DFT results

Crystal & Case & Method & Remark & A(¹¹⁵In) principal value (smallest in magnitude) [MHz] & ¹¹⁵In A-tensor principal component (middle in magnitude) [MHz] & ¹¹⁵In HFC tensor principal value of greatest magnitude [MHz] \\
\hline
zincblende indium monophosphide & In$_\text{P}$, charge +1, spin 3/2, about Td symmetry, nucleus: In with 4 In at 2.84 to 2.85 Å, part of the defect and with the most spin & DFT-HSE06 & the isotropic part lacks core polarization & -233 & -233 & -233 \\